Calculated properties

Within PBEsol, neutral Sc_Au in Sc5Pd2Au in I4/mcm (32-atom simulation cell) is found to have a density of states within about 0.4 eV of the Fermi energy of 1.137 states/eV per atom. Within HSEsol, Bi_Pd in PdNiGe in P4/nmm (1 in every 8 substituted) is found to have a density of states within about 0.4 eV of the Fermi energy of 0.294 states/eV per atom. Zr5Si3 in Fmmm was studied in TM, where its density of states within about 0.4 eV of the Fermi energy equals 0.948 states/eV per atom. Mg2RuSn in P63/mmc was studied in LDA (remark: doubtful: the average over energy may be far from the value at the Fermi level itself, and can even change the other way), where its density of states within about 0.4 eV of the Fermi energy equals 0.605 states/eV per atom. Rh_Co (6-fold site) in Nb3Mn2Co7 in C2/m (1 in every 21 substituted) was studied in PBEsol, where its density of states within about 0.4 eV of the Fermi energy equals 1.242 states/eV per atom, its spin polarization around the Fermi energy equals 2.92 %, its total magnetization of the cell equals 7.687 Bohr magnetons and its largest atomic spin magnetic moment equals 1.384 Bohr magnetons. Mo2Co2Ni3Si8 in R3m was studied in HISS, where its density of states within about 0.4 eV of the Fermi energy equals 0.279 states/eV per atom. Hf3TiSe4Te4 in P3m1 was studied in rev-vdW-DF2, where its density of states within about 0.4 eV of the Fermi energy equals 0.342 states/eV per atom. Neutral V_S (site 1 of 3) in a sheet of TaWS3Se (36-atom simulation cell) was studied in r2SCAN, where its density of states within about 0.4 eV of the Fermi energy equals 0.454 states/eV per atom. Within PBEsol, CoTeS2 in R-3m is found to have a density of states within about 0.4 eV of the Fermi energy of 0.482 states/eV per atom, an elastic stiffness coefficient c11 of 133.7 GPa, an elastic stiffness coefficient c12 of 105.4 GPa, an elastic stiffness coefficient c13 of 51.39 GPa, an elastic stiffness coefficient c33 of 208.5 GPa and an elastic stiffness coefficient c44 of -2.81 GPa. Within PBEsol, FeGa in R-3m is found to have a density of states within about 0.4 eV of the Fermi energy of 0.749 states/eV per atom, a spin polarization around the Fermi energy of -30.48 % and a largest atomic spin magnetic moment of 2.064 Bohr magnetons. Within r2SCAN, Ba3InSb2O9 in P-3m1 is found to have a density of states within about 0.4 eV of the Fermi energy of 0.054 states/eV per atom. Au_Ni (6-fold site) in HfNiAl in P-62m (1 in every 9 substituted) was studied in LAK, where its density of states within about 0.4 eV of the Fermi energy equals 0.379 states/eV per atom. Within PBEsol, Hg_Au in PdAuAgCu in P4mm (1 in every 8 substituted) is found to have a density of states within about 0.4 eV of the Fermi energy of 0.334 states/eV per atom. Within r2SCAN+SOC, Sr2PdAg3Ga4 in P-4m2 is found to have a density of states within about 0.4 eV of the Fermi energy of 0.472 states/eV per atom. Within r2SCAN+D3(BJ), neutral Cu_Ge (site 1 of 3) in La2Cu3GaGe4 in P-4m2 (30-atom simulation cell) is found to have a density of states within about 0.4 eV of the Fermi energy of 0.283 states/eV per atom. Within HSE06+D3(BJ), I_Te (site 4 of 5) in HfSeTe in Cm (1 in every 10 substituted) is found to have a density of states within about 0.4 eV of the Fermi energy of 0.197 states/eV per atom. Within LDA, neutral V_Zn in Mg5Ag4Zn in P4/mmm (40-atom simulation cell) is found to have a density of states within about 0.4 eV of the Fermi energy of 0.279 states/eV per atom. Neutral Ni_Pt in W6PtNi in P4/mmm (32-atom simulation cell) was studied in PBEsol, where its density of states within about 0.4 eV of the Fermi energy equals 0.809 states/eV per atom. Within r2SCAN+SOC, a neutral Ta-on-Rh antisite in Ta5NbRh2 in P-4m2 (32-atom cell) is found to have a density of states within about 0.4 eV of the Fermi energy of 0.646 states/eV per atom. Neutral V_Ir in Mo3Ir2Cu3 in R32 (32-atom simulation cell) was studied in HISS, where its density of states within about 0.4 eV of the Fermi energy equals 0.496 states/eV per atom. Within r2SCAN, TiW2NbO8 in Pmm2 (remark: doubtful: it relaxed to a cell whose proportions differ from the given one's by over 8%) is found to have a density of states within about 0.4 eV of the Fermi energy of 0.465 states/eV per atom. Within PBEsol, Rb2NbCl4Br2 in I4/mmm is found to have a density of states within about 0.4 eV of the Fermi energy of 0.757 states/eV per atom, a Hill shear modulus of 7.39 GPa, a Young's modulus (Voigt–Reuss–Hill average) of 18.83 GPa, an elastic stiffness coefficient c11 of 25.53 GPa, an elastic stiffness coefficient c12 of 6.38 GPa and an elastic stiffness coefficient c13 of 10.17 GPa. Within r2SCAN+SOC, Sb_Sn in NbNiSn in P63/mmc (1 in every 12 substituted) is found to have a density of states within about 0.4 eV of the Fermi energy of 0.791 states/eV per atom. Within PBEsol, Y_Ce in CeMnNi4 in F-43m (1 in every 4 substituted) is found to have a density of states within about 0.4 eV of the Fermi energy of 0.963 states/eV per atom, a spin polarization around the Fermi energy of -33.62 %, a total magnetization of the cell of 19.96 Bohr magnetons and a largest atomic spin magnetic moment of 3.804 Bohr magnetons. Within PBEsol, Ti5AuIn4 in P4/mmm is found to have a density of states within about 0.4 eV of the Fermi energy of 0.922 states/eV per atom. I_Se in Pd5HgSe in P4/mmm (1 in every 4 substituted) was studied in optB88-vdW, where its density of states within about 0.4 eV of the Fermi energy equals 0.408 states/eV per atom. RuAl6Si2 in P31m was studied in LDA, where its density of states within about 0.4 eV of the Fermi energy equals 0.306 states/eV per atom. Within WC, Cl_O in La3GaO in Pm-3m (1 in every 8 substituted) is found to have a density of states within about 0.4 eV of the Fermi energy of 0.727 states/eV per atom. BaScAu in P4/nmm was studied in HSE06, where its density of states within about 0.4 eV of the Fermi energy equals 1.111 states/eV per atom. Within r2SCAN, BaMgCuAs2 in I-4m2 is found to have a density of states within about 0.4 eV of the Fermi energy of 0.466 states/eV per atom. TiCrAlC in P-6m2 was studied in HSE06, where its density of states within about 0.4 eV of the Fermi energy equals 0.454 states/eV per atom. Within optB88-vdW, HfNiAl5 in P4/mmm is found to have a density of states within about 0.4 eV of the Fermi energy of 0.365 states/eV per atom.